A neutral native Zr interstitial (Zr_i) in ClPZr (P3m1, no. 156) (under +0.8% of biaxial strain in the (0001) plane, 27-atom cell) was studied in PBE+D3(BJ), where its maximum atomic displacement in the host lattice equals 0.216 angstrom. Within PBE+D3(BJ), a neutral native Se interstitial (Se_i) in HfS2Se2Sn (P2/m, no. 10) (24-atom cell) is found to have a maximum atomic displacement in the host lattice of 1.561 angstrom. Within PBE, a neutral native Al interstitial (Al_i) in Al9Co2Eu (P6/mmm, no. 191) (24-atom cell) is found to have a maximum atomic displacement in the host lattice of 1.132 angstrom. Within PBE, a neutral Hg interstitial in ZnHgSeTe (R3m) (28-atom cell) is found to have a maximum atomic displacement in the host lattice of 0.832 angstrom. A neutral Ga monovacancy (V_Ga) (next to 2 N) in ordered Ga1.5Al0.5NP (Cm, no. 8) (32-atom cell) was studied in r²SCAN, where its maximum atomic displacement in the host lattice equals 0.569 angstrom. A neutral C interstitial in rock-salt ScS (Fm-3m) (32-atom cell) was studied in PBE, where its maximum atomic displacement in the host lattice equals 0.919 angstrom. Within PBE, a neutral O interstitial defect (O_i) in AlAs3Ga2 (Cm, no. 8) (under -1.6% of biaxial strain in the (10-10) plane ({211} on the underlying cubic axes), 24-atom cell) is found to have a maximum atomic displacement in the host lattice of 0.430 angstrom. Within PBE+D3(BJ), a neutral native S interstitial (S_i) in 1T-titanium disulfide (under +1.5% of biaxial strain in the (0001) plane, 27-atom cell) is found to have a maximum atomic displacement in the host lattice of 1.014 angstrom. Within r²SCAN, a neutral Li interstitial in Mg3Sb2 (P-3m1) (45-atom cell) is found to have a maximum atomic displacement in the host lattice of 0.123 angstrom. Within PBEsol, a neutral native In interstitial (In_i) in Al3Ga2InN6 (P3m1, no. 156) (36-atom cell) is found to have a maximum atomic displacement in the host lattice of 1.576 angstrom. Within PBEsol, a neutral O interstitial defect (O_i) in wurtzite cadmium telluride (P6_3mc, no. 186) (36-atom cell) is found to have a maximum atomic displacement in the host lattice of 0.987 angstrom. A neutral O interstitial defect (O_i) in α-zirconium monosilicide (Pnma, no. 62) (32-atom cell) was studied in PBEsol, where its maximum atomic displacement in the host lattice equals 0.160 angstrom. A neutral Mg interstitial in Mg3AsSb (Pmm2) (30-atom cell) was studied in PBE, where its maximum atomic displacement in the host lattice equals 0.259 angstrom. A neutral native Cd interstitial (Cd_i) in ordered CdSnS0.5Se1.5 (R3m, no. 160) (32-atom cell) was studied in LDA, where its maximum atomic displacement in the host lattice equals 0.942 angstrom. A neutral Ge interstitial in CsRbGe2Br6 (Pm) (30-atom cell) was studied in PBEsol, where its maximum atomic displacement in the host lattice equals 1.392 angstrom. Within PBEsol, a neutral H interstitial defect (H_i) in aluminum nitride (AlN) (F-43m, no. 216) (32-atom cell) is found to have a maximum atomic displacement in the host lattice of 0.145 angstrom. A neutral H interstitial defect (H_i) in AlNbO6Pb2 (Pm, no. 6) (30-atom cell) was studied in r²SCAN, where its maximum atomic displacement in the host lattice equals 0.227 angstrom. A neutral O monovacancy (V_O) (next to 1 Hf) in ordered PbHf0.5Ti0.5O3 (Cm, no. 8) (30-atom cell) was studied in PBE, where its maximum atomic displacement in the host lattice equals 0.527 angstrom. A neutral H interstitial defect (H_i) in CNTi2 (R-3m, no. 166) (28-atom cell) was studied in PBEsol, where its maximum atomic displacement in the host lattice equals 0.103 angstrom. A neutral native I interstitial (I_i) in BrINi (R3m, no. 160) (24-atom cell) was studied in rev-vdW-DF2, where its maximum atomic displacement in the host lattice equals 2.703 angstrom. Within PBE, a neutral N interstitial in ZnSiN2 (R3m) (28-atom cell) is found to have a maximum atomic displacement in the host lattice of 0.759 angstrom. Within PBEsol, a neutral native Se interstitial (Se_i) in Cd5MgS3Se3 (Pm, no. 6) (24-atom cell) is found to have a maximum atomic displacement in the host lattice of 1.348 angstrom. A neutral H interstitial defect (H_i) in ordered Ga0.5In0.5N (P3m1, no. 156) (36-atom cell) was studied in PBEsol, where its maximum atomic displacement in the host lattice equals 0.588 angstrom. Within LDA, a neutral Br interstitial in RbBr (P4/mmm) (under +1% of biaxial strain in the (001) plane, 32-atom cell) is found to have a maximum atomic displacement in the host lattice of 0.839 angstrom.